{"compound": "Pbcn-phase HfO2 supercell with 6.25 Y and 3.12 Ti substituents per 100 cation sites and 1.56 charge-compensating vacancies per 100 O sites", "system": "fully relaxed Hf29Y2TiO63 supercell, one special quasi-random structure", "method": "r2SCAN", "remark": "not checked against measurements", "energy referenced to the polar Pca21 structure [meV per formula unit]": 40.7}